Simulation summary

HfCo6Ge6 (hafnium cobalt germanide) (P6/mmm) | PBEsol | volume per atom 12.7 Å3/atom
InGa7Se7S (P3m1) | PET-OMAD-S+D3(BJ) (machine-learned potential) | C44 13.13 GPa | Poisson's ratio (Voigt–Reuss–Hill average) 0.262
NbSnS2Se2 (C2/m) | rVV10 | volume per atom 24.3 Å3/atom
Mo-Co-Ag compound Mo3Co3Ag2 (Pmm2) | PBEsol | volume per atom 13.9 Å3/atom
BaBiSe2F (P4/nmm) | GW (G0W0 from r2SCAN) | calculated smallest valence-to-conduction band gap at the same k-point 1.131 eV
La4AgSe7 (lanthanum silver selenide) (C2/m) | BEEF-vdW | calculated VBM–CBM gap 0.00 eV
CsGeO6Cl (P312), uniaxially strained by +1.6% along [11-20] | PBEsol | calculated smallest valence-to-conduction band gap at the same k-point 1.899 eV
Pd-Au-Ni-Sn compound Pd2AuNiSn4 (P-3m1) | PBEsol | bulk modulus B 116 GPa
TiSn3SSe7 (P3m1), under biaxial strain of -0.75% in the (0001) plane | PBEsol0 | calculated smallest valence-to-conduction band gap at the same k-point 1.508 eV
InGa6P7 (indium gallium phosphide) (I-4m2) | PET-OMat-S (machine-learned potential) | Hill-averaged shear modulus GH 45.32 GPa | VRH Young's modulus 112.6 GPa | C11 140.2 GPa | C12 25.16 GPa | C13 52.04 GPa | C33 116.0 GPa
BaLa2SnO6 (barium lanthanum tin oxide) (R-3) | HSE06 | calculated VBM–CBM gap 5.11 eV
Fe3Se (iron selenide) (Cmcm) | MACE-MPA-0 (machine-learned potential) | bulk modulus B 84 GPa